First-principles data

Task: estimate the PBE+D3(BJ) result for PbS4SiZn (space group R3m).
Answer: V/N 22.2 Å³ per atom